Calculations on Ti substituting for W (next to 2 Ge and 8 Si) in W2MoGe2Si4 [Fmm2] (1 in 6) with PBEsol yield a density of states within about 0.4 eV of the Fermi level of 0.245 states/eV per atom.
Calculations on Si on the As site (next to 4 Al) in GaAl3P2As2 [Pm] (dopant: Si, 12.5%) with r²SCAN yield a lattice constant a of 6.828 Å, a lattice constant b of 3.921 Å, a lattice constant c of 6.869 Å, a mean distance from the doped site to its 4 nearest neighbours of 2.418 Å and a change in volume per atom of 0.126 %.
With r²SCAN, we obtain for the cadmium arsenide CdAs2 [I4_122] a calculated band gap of 0.62 eV. When it is measured, the band gap is 1.0 eV (approximate value, crystalline).
With r²SCAN, we obtain for a sheet of Ga2TeS a calculated band gap of 1.35 eV.
Calculations on the cadmium selenide CdSe [P4/nmm] with PBE+D3(BJ) yield a shear modulus (Hill average) of 13.93 GPa, a Young's modulus (Hill average) of 36.61 GPa, an elastic constant C11 of 57.83 GPa, an elastic constant C12 of 47.18 GPa, an elastic constant C13 of 25.24 GPa and an elastic constant C33 of 28.04 GPa. As measured, CdSe (P63mc) has a shear modulus of 15.3 GPa and a Young's modulus of 42 GPa.
Calculations on the (111) surface plane of L12 PtAu3 [Pm-3m] (9.3 Å thick) with WC (remark: doubtful: it includes the strain energy of another functional's geometry) yield a surface energy of 1.17 J/m².
With r2SCAN+rVV10, we obtain for a 2D form of InGaSSe [R3m] (3 layers thick) a calculated smallest direct gap of 1.361 eV.
With EAM (force field), we obtain for the (110) surface of Co [Fm-3m] (20.0 Å film) a surface energy of 2.60 J/m². Experimentally, Co (Fm-3m) has a mean surface energy of 2.282 J/m² (high temperature, near melting point).
With LDA, we obtain for the scandium bismuth aluminum oxide Sc2BiAlO6 [R3] a calculated widest gap near the Fermi level of 2.470 eV and a calculated gap between filled and empty levels of 2.470 eV.
Calculations on InGaAlAs3 [Cm] with PBEsol0 yield a calculated widest gap near the Fermi level of 1.920 eV and a calculated gap between filled and empty levels of 1.920 eV.
With PBEsol, we obtain for the (11-20) surface plane of intermetallic ThAg2 [P6/mmm] (4.8 Å thick) a density of states within about 0.2 eV of the Fermi level of 1.170 states/eV per atom.
Calculations on a slab model of the (10-10) surface of manganese antimonide MnSb (≈10 Å thick, Sb → Bi substitution at the outermost Sb sites) with PBEsol yield a work function of 4.33 eV.